the MgSn4Te5 (11-20) surface in R-3m (d_slab = 4.4 Å) was studied in hybrid DFT (HSE06), where its E_vac − E_CBM equals 3.5 eV.

A Sc substitutional on Zr (Sc(Zr)) in ZrPd6In in P4/mmm (sublattice concentration 1/4) was studied in r2SCAN-L (remark: doubtful: the average over energy may be far from the value at the Fermi level itself, and can even change the other way), where its density of states N(E) averaged over approximately E_F ± 0.4 eV equals 0.502 states/eV per atom.

Within rMS-RPBEl, a Ni substitutional on Si (Ni(Si)) in Ti3FeAl3Si2 in P31m (sublattice concentration 1/6) (remark: doubtful: it includes the strain energy of another functional's geometry) is found to have a substitution energy E_sub of -0.2 eV.

Within v2-sregTM, a (10-10) film of Ca3IrAl3Si2 (about 12 Å thick (on the ordered crystal's own axes), with Ba for the outermost Ca) is found to have a density of states N(E) averaged over approximately E_F ± 0.2 eV of 0.600 states/eV per atom.

Tl2ZnSnS4 in C2 was studied in DFT (r2SCAN) (remark: doubtful), where its electron band mass equals 0.57 m₀.

Within EAM (force field), Ta8Co3NiAl12 in R-3m (remark: doubtful: it relaxed to a cell whose proportions differ from the given one's by over 8%) is found to have a volume per atom of 16 Å^3/atom.

LaOCl in P4/nmm was studied in DFT-PBEsol, where its lattice constant a equals 4.071 Å, its lattice parameter c equals 6.839 Å, its density equals 5.578 g/cm3, its mean nearest-neighbor separation equals 2.612 Å and its average distance from La to its 4 nearest neighbors equals 2.366 Å. In the lab, LaOCl (P4/nmm) shows a = 4.119, c = 6.883 Å (PbFCl type) and a density of 5.41 g/cm³ (PbFCl type, X-ray density from lattice constants, X-ray diffraction).

Within optB88-vdW, NbCoSi in P-62m (remark: doubtful: it includes the strain energy of another functional's geometry) is found to have a ΔE_f of -0.6 eV atom⁻¹.